{"formula": "Al8P5As3", "sg": "Amm2", "case": "Amm2 order with 54% unlike pairs", "xc": "SOGGA11", "E_form [eV atom⁻¹]": -0.71}
{"formula": "La2SnI2", "sg": "R-3m", "xc": "optPBE-vdW", "remark": "without LO-TO splitting", "highest Γ-point phonon frequency [cm^-1]": 147}
{"formula": "MoSn2S3Se3", "sg": "R3", "xc": "rev-vdW-DF2", "electronic density of states near the Fermi level (within about 0.2 eV) [states/eV per atom]": 0.287}
{"formula": "Co2GaGe", "sg": "Fm-3m", "xc": "WC", "net spin moment [μ_B/atom]": 0.29}
{"formula": "In7P3As3Sb", "sg": "Imm2", "case": "+1.12% shear strain between [100] and [001]", "xc": "GW (G0W0 from r2SCAN)", "computed minimum vertical band gap [eV]": 0.482}
{"formula": "Nb6CuAsP", "sg": "P-6", "xc": "PBEsol", "computed band gap [eV]": 0.00}
{"formula": "NaHgTe", "sg": "C2/m", "xc": "HSE06", "remark": "doubtful: it relaxed to a cell whose proportions differ from the given one's by over 8%", "volume [Å³/atom]": 35.6}
{"formula": "nickel", "sg": "Pm-3n", "xc": "LDA", "net spin moment [μ_B/atom]": 0.59, "observed": "Ni (Fm-3m): saturation moment per atom 0.606 μB (at absolute zero)"}
{"formula": "Nb2CoAl3", "sg": "R-3m", "xc": "HSE06", "elastic tensor component C33 [GPa]": 318.1, "elastic tensor component C44 [GPa]": 112.8, "VRH Poisson's ratio": 0.244, "longitudinal sound velocity v_l (polycrystalline) [km/s]": 7.203, "aggregate shear-wave velocity V_S [km/s]": 4.189, "Debye temperature derived from elastic moduli [K]": 566.4}
{"formula": "C18H14N2S4", "sg": "P2_1/c", "case": "-1% biaxial strain in the (100) plane", "xc": "rVV10", "remark": "doubtful: the result may have an error that comes from the set-up or the analysis", "average electron effective mass [m_0]": 1.97}
{"formula": "Hf2SnSiO8", "sg": "P2/m", "xc": "MACE-MPA-0 (machine-learned potential)", "volume [Å³/atom]": 11.4}
{"formula": "C4H5N2O3P", "sg": "P2_1/c", "case": "at 4 GPa", "xc": "r2SCAN", "computed minimum vertical band gap [eV]": 2.653}
{"formula": "D019 Fe3Ga", "sg": "P63/mmc", "case": "+2% uniaxial strain along [0001], other dimensions held", "xc": "TASK", "electronic density of states near the Fermi level (within about 0.2 eV) [states/eV per atom]": 0.679, "spin polarisation near the Fermi level [%]": -48.72, "highest spin magnetic moment among all atomic sites [μ_B]": 2.646, "observed": "unstrained Fe3Ga (Fm-3m): ordered moment 2.18 μB (for Fe, 298 K, site D)"}
{"formula": "NaInPH", "sg": "P6_3mc", "xc": "HSE06", "density ρ [g/cm^3]": 3.481, "mean NN distance [Å]": 2.179, "a [Å]": 4.095, "average P-site bond length (3 nearest neighbors) [Å]": 2.542}
{"formula": "RuNi2Cu3", "sg": "Pm", "case": "-1% biaxial strain in the (010) plane", "xc": "PBEsol", "volume [Å³/atom]": 11.3}
{"formula": "TaNbI6Br2", "sg": "C2", "xc": "HSE06+D3", "remark": "doubtful", "direction-averaged hole mass m_h (harmonic mean) [m_0]": 0.727}
{"formula": "Co5Al7", "sg": "Amm2", "case": "+4.5% shear strain between [100] and [010]", "xc": "HSE06", "computed band gap [eV]": 0.00}
{"formula": "La4RhAu2In", "sg": "R-3m", "case": "at 3 GPa", "xc": "PBEsol", "electronic density of states near the Fermi level (within about 0.2 eV) [states/eV per atom]": 0.709}
{"formula": "KBaBi", "sg": "F-43m", "xc": "CAM-B3LYP", "computed band gap [eV]": 3.53}
{"formula": "Ir8Te5S7", "sg": "P1", "case": "-2.4% biaxial strain in the (001) plane", "xc": "PBE0-1/3", "E_onset (α = 10 μm⁻¹) [eV]": 2.302, "reflectance R at λ = 589 nm [%]": 41.23, "n at 589 nm": 4.581, "extinction coefficient at 589 nm": 0.173, "n at 193 nm": 2.238, "extinction coefficient at 193 nm": 2.446}
{"formula": "AgIn3Sb2Te2", "sg": "P-4m2", "xc": "vdW-DF-C09", "remark": "without LO-TO splitting", "highest Γ-point phonon frequency [cm^-1]": 183}
{"formula": "InSbF6", "sg": "R-3", "xc": "RPA@r2SCAN", "E_form [eV atom⁻¹]": -2.29}
{"formula": "Ti2Ta3V3", "sg": "Immm", "case": "at 5 GPa", "xc": "r2SCAN", "a [Å]": 3.147, "lattice constant b [Å]": 4.402, "unit-cell parameter c [Å]": 18.07, "density ρ [g/cm^3]": 10.50, "mean NN distance [Å]": 2.678, "min. V–1NN distance [Å]": 2.660}
{"formula": "NbS", "sg": "P63/mmc", "case": "started as wurtzite", "xc": "GFN1-xTB (tight binding)", "electronic density of states near the Fermi level (within about 0.2 eV) [states/eV per atom]": 3.660, "mean carrier speed at the Fermi energy [10⁵ m/s]": 0.881}
{"formula": "Pd6In", "sg": "R-3", "case": "on the lattice of Au6In", "xc": "HSE06", "computed band gap [eV]": 0.00}
{"formula": "LaCrCl2F4", "sg": "I4/mmm", "case": "+2% biaxial strain in the (001) plane", "xc": "SOGGA11", "net spin moment [μ_B/atom]": 0.38}
{"formula": "Sn3Si3C4Ge2", "sg": "Cm", "xc": "r2SCAN", "min. C–1NN distance [Å]": 1.831, "largest C–ligand distance in the first coordination shell [Å]": 2.373}
{"formula": "Fe5PdPt6", "sg": "Immm", "xc": "PBEsol", "density ρ [g/cm^3]": 15.74, "mean NN distance [Å]": 2.631, "a [Å]": 3.813, "lattice constant b [Å]": 7.521, "unit-cell parameter c [Å]": 11.45, "average Pd-site bond length (12 nearest neighbors) [Å]": 2.724}
{"formula": "CsRbNiC2", "sg": "P-6m2", "xc": "PBEsol", "lowest optical-branch frequency at the BZ center (negative for an imaginary mode) [cm^-1]": 20.90}
{"formula": "nitrous oxide", "sg": "Pnma", "xc": "r2SCAN+D3(BJ)", "volume [Å³/atom]": 14.4}
{"formula": "Ti5Sn", "sg": "Cmmm", "xc": "MACE-MPA-0 (machine-learned potential)", "volume [Å³/atom]": 17.8}
{"formula": "Cd3Sn2Se2Te3", "sg": "C2/m", "xc": "r2SCAN-L", "electronic density of states near the Fermi level (within about 0.2 eV) [states/eV per atom]": 0.077}